According to r2SCAN+rVV10, La2YSe3 [P-3m1] has a states at the Fermi level per eV per atom of its element (La 5d) of 0.88, a states at the Fermi level per eV per atom of its element (La 4f) of 0.23, a states at the Fermi level per eV per atom of its element (Y 4d) of 0.76 and a states at the Fermi level per eV per atom of its element (Se 4p) of 0.071.
At the r²SCAN level, CoRuGaSi [F-43m] shows a states at the Fermi level per eV per atom of its element (Co 3d) of 0.36, a states at the Fermi level per eV per atom of its element (Ru 4d) of 0.39, a states at the Fermi level per eV per atom of its element (Ga 4s) of 0.047, a states at the Fermi level per eV per atom of its element (Ga 4p) of 0.094 and a states at the Fermi level per eV per atom of its element (Si 3p) of 0.10.
At the r²SCAN level, Ti3Ni4P4 [Pm] shows a states at the Fermi level per eV per atom of its element (Ti 3d) of 0.47, a states at the Fermi level per eV per atom of its element (Ni 3d) of 0.20 and a states at the Fermi level per eV per atom of its element (P 3p) of 0.064.
At the r²SCAN level, Ho5Mg24 [I-43m] shows a states at the Fermi level per eV per atom of its element (Ho 5d) of 1.67.
At the r²SCAN level, Ba5Zn5In [P-6m2] shows a states at the Fermi level per eV per atom of its element (Ba 5d) of 0.72, a states at the Fermi level per eV per atom of its element (Zn 3d) of 0.007, a states at the Fermi level per eV per atom of its element (In 5s) of 0.012 and a states at the Fermi level per eV per atom of its element (In 5p) of 1.28.
According to r2SCAN+rVV10, Eu4Sb2O [I4/mmm] has a states at the Fermi level per eV per atom of its element (Eu 5d) of 0.045, a states at the Fermi level per eV per atom of its element (Eu 4f) of 0.067, a states at the Fermi level per eV per atom of its element (Sb 5s) of 0.002, a states at the Fermi level per eV per atom of its element (Sb 5p) of 0.019 and a states at the Fermi level per eV per atom of its element (O 2p) of 0.012.
At the r²SCAN level, Ni6RhPd [P4/mmm] shows a states at the Fermi level per eV per atom of its element (Ni 3d) of 1.09, a states at the Fermi level per eV per atom of its element (Rh 4d) of 0.72 and a states at the Fermi level per eV per atom of its element (Pd 4d) of 0.53.
According to r²SCAN, Sc5HfRh6 [Cmmm] has a states at the Fermi level per eV per atom of its element (Sc 3d) of 0.34, a states at the Fermi level per eV per atom of its element (Hf 5d) of 0.43 and a states at the Fermi level per eV per atom of its element (Rh 4d) of 0.44.
According to r²SCAN, Hf2FePd9 [P4/mmm] has a states at the Fermi level per eV per atom of its element (Hf 5d) of 0.15, a states at the Fermi level per eV per atom of its element (Fe 3d) of 0.35 and a states at the Fermi level per eV per atom of its element (Pd 4d) of 0.050.
According to r²SCAN, RuAl3 [Cmcm] has a states at the Fermi level per eV per atom of its element (Ru 4d) of 0.52 and a states at the Fermi level per eV per atom of its element (Al 3p) of 0.24.
At the r²SCAN level, Fe2Rh6Pd [C2/m] shows a states at the Fermi level per eV per atom of its element (Fe 3d) of 0.53, a states at the Fermi level per eV per atom of its element (Rh 4d) of 1.15 and a states at the Fermi level per eV per atom of its element (Pd 4d) of 0.74.
At the r²SCAN level, Sc4Ta2Ga3C3 [C2/c] shows a states at the Fermi level per eV per atom of its element (Sc 3d) of 0.48, a states at the Fermi level per eV per atom of its element (Ta 5d) of 0.56, a states at the Fermi level per eV per atom of its element (Ga 4s) of 0.034, a states at the Fermi level per eV per atom of its element (Ga 4p) of 0.21 and a states at the Fermi level per eV per atom of its element (C 2p) of 0.093.
According to r2SCAN+rVV10, Cs6OsP4 [P63mc] has a states at the Fermi level per eV per atom of its element (Os 5d) of 0.76 and a states at the Fermi level per eV per atom of its element (P 3p) of 0.29.
At the r²SCAN level, In5Sn2Bi [Pbam] shows a states at the Fermi level per eV per atom of its element (In 5s) of 0.12, a states at the Fermi level per eV per atom of its element (In 5p) of 0.24, a states at the Fermi level per eV per atom of its element (Sn 5s) of 0.052, a states at the Fermi level per eV per atom of its element (Sn 5p) of 0.46, a states at the Fermi level per eV per atom of its element (Bi 6s) of 0.042 and a states at the Fermi level per eV per atom of its element (Bi 6p) of 0.36.
At the r²SCAN level, Mg3Pd3Zn2 [Immm] shows a states at the Fermi level per eV per atom of its element (Pd 4d) of 0.099 and a states at the Fermi level per eV per atom of its element (Zn 3d) of 0.004.
According to r²SCAN, HfVGe [P4/nmm] has a states at the Fermi level per eV per atom of its element (Hf 5d) of 0.41, a states at the Fermi level per eV per atom of its element (V 3d) of 0.71, a states at the Fermi level per eV per atom of its element (Ge 4s) of 0.003 and a states at the Fermi level per eV per atom of its element (Ge 4p) of 0.045.
At the r²SCAN level, Sc2Ta4Sn3C3 [C2/c] shows a states at the Fermi level per eV per atom of its element (Sc 3d) of 0.45, a states at the Fermi level per eV per atom of its element (Ta 5d) of 0.70, a states at the Fermi level per eV per atom of its element (Sn 5s) of 0.040, a states at the Fermi level per eV per atom of its element (Sn 5p) of 0.22 and a states at the Fermi level per eV per atom of its element (C 2p) of 0.079.
At the r²SCAN level, BaSr2Au [R3m] shows a states at the Fermi level per eV per atom of its element (Ba 5d) of 0.17, a states at the Fermi level per eV per atom of its element (Sr 4d) of 0.083 and a states at the Fermi level per eV per atom of its element (Au 5d) of 0.004.
According to r²SCAN, β-Mn3Al9Si has a states at the Fermi level per eV per atom of its element (Mn 3d) of 0.73, a states at the Fermi level per eV per atom of its element (Al 3p) of 0.19 and a states at the Fermi level per eV per atom of its element (Si 3p) of 0.18.
According to r²SCAN, MgZn2Ga3 [R-3m] has a states at the Fermi level per eV per atom of its element (Zn 3d) of 0.010, a states at the Fermi level per eV per atom of its element (Ga 4s) of 0.097 and a states at the Fermi level per eV per atom of its element (Ga 4p) of 0.34.
At the r²SCAN level, Sc6Pt5Ga [P2/m] shows a states at the Fermi level per eV per atom of its element (Sc 3d) of 0.56, a states at the Fermi level per eV per atom of its element (Pt 5d) of 0.23, a states at the Fermi level per eV per atom of its element (Ga 4s) of 0.041 and a states at the Fermi level per eV per atom of its element (Ga 4p) of 0.50.
At the r²SCAN level, Ba6Cu2Al [Immm] shows a states at the Fermi level per eV per atom of its element (Ba 5d) of 0.80, a states at the Fermi level per eV per atom of its element (Cu 3d) of 0.044 and a states at the Fermi level per eV per atom of its element (Al 3p) of 0.92.
According to r²SCAN, Cu2AgZn8 [C2/m] has a states at the Fermi level per eV per atom of its element (Cu 3d) of 0.054, a states at the Fermi level per eV per atom of its element (Ag 4d) of 0.025 and a states at the Fermi level per eV per atom of its element (Zn 3d) of 0.004.
At the r²SCAN level, LaY2Ni [Cmcm] shows a states at the Fermi level per eV per atom of its element (La 5d) of 0.95, a states at the Fermi level per eV per atom of its element (La 4f) of 0.099, a states at the Fermi level per eV per atom of its element (Y 4d) of 0.92 and a states at the Fermi level per eV per atom of its element (Ni 3d) of 0.28.
According to r²SCAN, LaPdAl4Ge2 [R-3m] has a states at the Fermi level per eV per atom of its element (La 5d) of 0.28, a states at the Fermi level per eV per atom of its element (La 4f) of 0.054, a states at the Fermi level per eV per atom of its element (Pd 4d) of 0.072, a states at the Fermi level per eV per atom of its element (Al 3p) of 0.16, a states at the Fermi level per eV per atom of its element (Ge 4s) of 0.006 and a states at the Fermi level per eV per atom of its element (Ge 4p) of 0.15.
According to r²SCAN, MoZn5Al8 [I-4m2] has a states at the Fermi level per eV per atom of its element (Mo 4d) of 0.83, a states at the Fermi level per eV per atom of its element (Zn 3d) of 0.010 and a states at the Fermi level per eV per atom of its element (Al 3p) of 0.21.
At the r²SCAN level, Mn2RhS4 [C2/m] shows a states at the Fermi level per eV per atom of its element (Mn 3d) of 0.20, a states at the Fermi level per eV per atom of its element (Rh 4d) of 0.17 and a states at the Fermi level per eV per atom of its element (S 3p) of 0.18.
At the r²SCAN level, Pd3SnTe [Pmc21] shows a states at the Fermi level per eV per atom of its element (Pd 4d) of 0.29, a states at the Fermi level per eV per atom of its element (Sn 5s) of 0.087, a states at the Fermi level per eV per atom of its element (Sn 5p) of 0.48, a states at the Fermi level per eV per atom of its element (Te 5s) of 0.040 and a states at the Fermi level per eV per atom of its element (Te 5p) of 0.60.
At the r2SCAN+rVV10 level, La4Sb2TeS [Imma] shows a states at the Fermi level per eV per atom of its element (S 3p) of 0.045.
At the r²SCAN level, Mg4AuSn2 [Cmmm] shows a states at the Fermi level per eV per atom of its element (Au 5d) of 0.057, a states at the Fermi level per eV per atom of its element (Sn 5s) of 0.042 and a states at the Fermi level per eV per atom of its element (Sn 5p) of 0.70.
At the r²SCAN level, Mg5AgIn2Ga2 [P4/mbm] shows a states at the Fermi level per eV per atom of its element (Ag 4d) of 0.030, a states at the Fermi level per eV per atom of its element (In 5s) of 0.079, a states at the Fermi level per eV per atom of its element (In 5p) of 0.44, a states at the Fermi level per eV per atom of its element (Ga 4s) of 0.078 and a states at the Fermi level per eV per atom of its element (Ga 4p) of 0.47.
At the r²SCAN level, Sc4Ir7Ga6 [Im-3m] shows a states at the Fermi level per eV per atom of its element (Sc 3d) of 0.32, a states at the Fermi level per eV per atom of its element (Ir 5d) of 0.30, a states at the Fermi level per eV per atom of its element (Ga 4s) of 0.032 and a states at the Fermi level per eV per atom of its element (Ga 4p) of 0.33.